| Compound | Symmetry | Case | Theory | Remark | Result |
|---|---|---|---|---|---|
| 4H-SiC | P63mc | Na on C's site, 4H polytype, hexagonal (h) C site, charge +2, 1 unpaired electron, Na relaxed off the site, like an interstitial beside a vacancy, no free-carrier scattering, 1e20 defects/cm³ | r²SCAN + T-matrix and Boltzmann transport | this method missed its lab check on dopants that give free carriers; the defect's scattering is probably a little low; leaves out scattering by the defect's spin or reorientation | mean phonon-defect scattering rate from the force-constant change alone (2 THz) 1.5 ns⁻¹; mean phonon-defect scattering rate from the force-constant change alone (3 THz) 38 ns⁻¹; mean phonon-defect scattering rate from the force-constant change alone (4 THz) 150 ns⁻¹; mean phonon-defect scattering rate from the force-constant change alone (6 THz) 130 ns⁻¹; mean phonon-defect scattering rate from the force-constant change alone (8 THz) 130 ns⁻¹; mean phonon-defect scattering rate from the force-constant change alone (12 THz) 140 ns⁻¹ |
| zinc-blende GaAs | - | cobalt at an interstitial site, 1 × 10^20 defects per cm^3, each with charge +1 and 2 unpaired electrons, no phonon scattering by free carriers | PBEsol (partly with r²SCAN force constants) + T-matrix and Boltzmann transport | the same calculation in r2SCAN missed its lab check on dopants that give free carriers; the defect's scattering is probably a little low; leaves out scattering by the defect's spin or reorientation | mean phonon-defect scattering rate from the force-constant change alone (0.5 THz) 0.023 ns⁻¹; mean phonon-defect scattering rate from the force-constant change alone (1 THz) 0.56 ns⁻¹; mean phonon-defect scattering rate from the force-constant change alone (1.5 THz) 7.9 ns⁻¹; mean phonon-defect scattering rate from the force-constant change alone (2 THz) 46 ns⁻¹; mean phonon-defect scattering rate from the force-constant change alone (3 THz) 32 ns⁻¹; mean phonon-defect scattering rate from the force-constant change alone (4 THz) 10 ns⁻¹ |
| α-Ga2O3 | R-3c | P on O's site, charge +5, P relaxed off the site, like an interstitial beside a vacancy, no free-carrier scattering, 1e20 defects/cm³ | PBEsol (partly with r²SCAN force constants) + T-matrix and Boltzmann transport | the same calculation in r2SCAN missed its lab check on dopants that give free carriers; the defect's scattering is probably a little low | mean phonon-defect scattering rate from the force-constant change alone (1.5 THz) 29 ns⁻¹; mean phonon-defect scattering rate from the force-constant change alone (2 THz) 120 ns⁻¹; mean phonon-defect scattering rate from the force-constant change alone (3 THz) 350 ns⁻¹; mean phonon-defect scattering rate from the force-constant change alone (4 THz) 230 ns⁻¹; mean phonon-defect scattering rate from the force-constant change alone (6 THz) 250 ns⁻¹; mean phonon-defect scattering rate from the force-constant change alone (8 THz) 250 ns⁻¹ |
| wurtzite AlN | P6₃mc, No. 186 | cobalt at an interstitial site, [defect] = 1×10²⁰ cm⁻³, q = -1, ignoring scattering from mobile carriers | r²SCAN + T-matrix and Boltzmann transport | this method missed its lab check on dopants that give free carriers; the defect's scattering is probably a little low | mean phonon-defect scattering rate from the force-constant change alone (2 THz) 0.21 ns⁻¹; mean phonon-defect scattering rate from the force-constant change alone (3 THz) 1.2 ns⁻¹; mean phonon-defect scattering rate from the force-constant change alone (4 THz) 4.5 ns⁻¹; mean phonon-defect scattering rate from the force-constant change alone (6 THz) 45 ns⁻¹; mean phonon-defect scattering rate from the force-constant change alone (8 THz) 160 ns⁻¹; mean phonon-defect scattering rate from the force-constant change alone (12 THz) 190 ns⁻¹ |
| zinc-blende ZnSe | - | hydrogen at an interstitial site, [defect] = 1×10²⁰ cm⁻³, q = +1, ignoring scattering from mobile carriers | r²SCAN + T-matrix and Boltzmann transport | this method missed its lab check on dopants that give free carriers; the defect's scattering is probably a little low; rough, as an atom is too loosely held to be harmonic | mean phonon-defect scattering rate from the force-constant change alone (0.5 THz) 0.33 ns⁻¹; mean phonon-defect scattering rate from the force-constant change alone (1 THz) 15 ns⁻¹; mean phonon-defect scattering rate from the force-constant change alone (1.5 THz) 78 ns⁻¹; mean phonon-defect scattering rate from the force-constant change alone (2 THz) 49 ns⁻¹; mean phonon-defect scattering rate from the force-constant change alone (3 THz) 39 ns⁻¹ |
| ZnTe | F4̄3m, No. 216 | substitutional phosphorus on the zinc site, [defect] = 1×10²⁰ cm⁻³, q = +1, ignoring scattering from mobile carriers | r²SCAN + T-matrix and Boltzmann transport | this method missed its lab check on dopants that give free carriers; the defect's scattering is probably a little low | mean phonon-defect scattering rate from the force-constant change alone (0.5 THz) 1.5 ns⁻¹; mean phonon-defect scattering rate from the force-constant change alone (1 THz) 110 ns⁻¹; mean phonon-defect scattering rate from the force-constant change alone (1.5 THz) 65 ns⁻¹; mean phonon-defect scattering rate from the force-constant change alone (2 THz) 37 ns⁻¹ |
| wurtzite ZnO | P63mc | Co on Zn's site, neutral, 3 unpaired electrons, 1e20 defects/cm³ | HSE06 (partly with r²SCAN force constants) + T-matrix and Boltzmann transport | the same calculation in r2SCAN missed its lab check; leaves out scattering by the defect's spin or reorientation; the change in the bonds probably reaches beyond the atoms calculated; the longest shear waves are probably too slow | mean phonon-defect scattering rate from the force-constant change alone (0.5 THz) 0.00046 ns⁻¹; mean phonon-defect scattering rate from the force-constant change alone (1 THz) 0.0056 ns⁻¹ |
| monoclinic HfO2 | P21/c | interstitial Fe, charge +2, 2 unpaired electrons, no free-carrier scattering, 1e20 defects/cm³ | PBEsol (partly with r²SCAN force constants) + T-matrix and Boltzmann transport | the same calculation in r2SCAN missed its lab check on dopants that give free carriers; the defect's scattering is probably a little low; leaves out scattering by the defect's spin or reorientation; the host's anharmonic force constants fit less well than usual; sensitive to a small gap between the defect's levels | mean phonon-defect scattering rate from the force-constant change alone (1.5 THz) 4.1 ns⁻¹; mean phonon-defect scattering rate from the force-constant change alone (2 THz) 11 ns⁻¹; mean phonon-defect scattering rate from the force-constant change alone (3 THz) 47 ns⁻¹; mean phonon-defect scattering rate from the force-constant change alone (4 THz) 71 ns⁻¹; mean phonon-defect scattering rate from the force-constant change alone (6 THz) 110 ns⁻¹; mean phonon-defect scattering rate from the force-constant change alone (8 THz) 91 ns⁻¹ |